## BiMgK (P4/nmm), electrons
HSE06 with spin–orbit coupling results
Seebeck coefficient at 300 K (doping 1e+18 per cm³): -166 μV/K
Seebeck coefficient at 300 K (doping 1e+19 per cm³): -53 μV/K